Within OFR2, NiSiGe (Pmn21) (on the lattice of PtSiGe) is found to have a density of states within about 0.2 eV of the Fermi level of 0.474 states/eV per atom.

Within HSE06+D3(BJ), RaIn₂Br₆ (R3) is found to have a mean electron effective mass of 0.94 m_e.

Within LDA, wurtzite cadmium sulfide (P6₃mc) (+0.5% biaxial strain in the (11-20) plane) is found to have an energy relative to the unstrained cell of 0.315 meV/atom and a mean in-plane stress, positive in tension of 0.420 GPa.

Within PBEsol, TaTiCN (Imm2) is found to have a formation energy of -0.80 eV/atom.